- clean (0001) facet of Ru, reaction Hf(MeCp)2Me2 → Hf(MeCp)Me2* + MeCp* (Hf(MeCp)2Me2 = dimethylbis(methylcyclopentadienyl)hafnium) at a full inhibitor layer of aniline (bound by aniline → C6H6N* + ½ H2; 1.9 per nm²), less one molecule per cell,, 1.57 nm² cell: r2SCAN+rVV10 (remark: not checked against measurements; from a constrained structure, not a true saddle; other bonds change too) transition-state energy relative to the separated reactants -1.98 eV, ΔETS = ETS(with inhibitor) − ETS(without inhibitor), best site on each surface 0.95 eV
- a-HfO₂ with a surface OH coverage of 6.7 per nm², reaction O-[C4H12NSi]* + Hf(NO3)4 → O-Hf(NO3)3* + [C4H12NSi]NO3 at a full inhibitor layer of bis(dimethylamino)dimethylsilane (bound by SiMe2(NMe2)2 + H* → SiC4H12N* + C2H7N; 1.7 per nm²), 1.19 nm² cell: rev-vdW-DF2//r2SCAN+rVV10 (remark: not checked against measurements; an unconfirmed saddle; one patch of a glass that a learned potential made) transition-state energy relative to the separated reactants 1.43 eV, Ea from the adsorbed state 1.89 eV
- TiN(100) (clean surface), reaction [C4H9S]* + TiBr4 → Br* + [C4H9S]TiBr3 at a full inhibitor layer of butanethiol (bound by BuSH → C4H9S* + ½ H2; 5.6 per nm²), less one molecule per cell,, 1.78 nm² cell: r2SCAN+rVV10 (remark: not checked against measurements; from a constrained structure, not a true saddle; the reference layer relaxed to a lower form) transition-state energy relative to the separated reactants 1.33 eV, Ea from the adsorbed state 1.82 eV
- clean (110) facet of W, reaction SiH3(NiPr2) → SiH3* + NiPr2* (SiH3(NiPr2) = (diisopropylamino)silane) at a full inhibitor layer of butanethiol (bound by BuSH → C4H9S* + ½ H2; 6.1 per nm²), less one molecule per cell,, 1.48 nm² cell: r2SCAN+rVV10 (remark: not checked against measurements; from a constrained structure, not a true saddle; the reference layer relaxed to a lower form) transition-state energy relative to the separated reactants 3.44 eV, Ea from the adsorbed state 3.94 eV, ΔETS = ETS(with inhibitor) − ETS(without inhibitor), best site on each surface 6.58 eV
- clean (111) facet of Cu, reaction [C4H3S]* + HfCp(NMe2)3 → NMe2* + [C4H3S]Hf(C5H5)(NMe2)2* (HfCp(NMe2)3 = (cyclopentadienyl)tris(dimethylamido)hafnium) at a full inhibitor layer of thiophene (bound by thiophene → C4H3S* + ½ H2; 4.7 per nm²), 1.48 nm² cell: r2SCAN+rVV10 (remark: not checked against measurements; a structure isn't fully relaxed; from a constrained structure, not a true saddle) transition-state energy relative to the separated reactants 3.39 eV, Ea from the adsorbed state 4.08 eV
- a-SiO₂ with a surface OH coverage of 4.1 per nm², reaction O-H* + Ru(EtCp)2 → O-Ru(EtCp)* + EtCpH (Ru(EtCp)2 = bis(ethylcyclopentadienyl)ruthenium) at a full inhibitor layer of benzoic acid (bound by PhCOOH + OH* → C7H5O2* + H2O; 3.4 per nm²), less one molecule per cell,, 1.45 nm² cell: ωB97M-V//r2SCAN+rVV10 (remark: not checked against measurements; one patch of a glass that a learned potential made; the slab has a lower form) transition-state energy relative to the separated reactants 2.55 eV, Ea from the adsorbed state 3.95 eV, energy change of reaction from isolated reactants to adsorbed products 1.79 eV, reaction energy including product desorption, relative to the separated reactants 2.38 eV